When calcium incorporated on the tin sublattice in rutile SnO$_{2}$ (charge 0, spin 1, about C2v symmetry, nucleus: Sn with 6 O at 2.06 to 2.07 Å, 3.63 Å from the atom with the most spin, mean of 2 alike) is calculated with r2SCAN on HSE06 geometries (remark: the isotropic part lacks core polarization), the a$_{iso}$(¹¹⁹Sn) is 11.0 MHz and the ¹¹⁹Sn dipolar hyperfine coupling T (A∥ = a$_{iso}$ + 2T) is -0.23 MHz.